[DFT (r2SCAN)] Ga atom occupying an Nb site in amorphous NbN, unweighted average over sites (remark: not checked against measurements; a learned potential made the glass; some hops differ from the host atom's; only 2 sites gave a value; sites were chosen for an easy hop of the host's atom): vacancy binding energy, E_b, with a neighbouring Nb vacancy (positive if attractive) = 0.07 eV